## Ni2 Re3 V1 (P-62m, #189)
DFT (r2SCAN) results
volume: 13.2 Å³ per atom

## K1 P4 Ru4 (Cmmm, #65)
r²SCAN+rVV10 results
formation energy: -0.50 eV per atom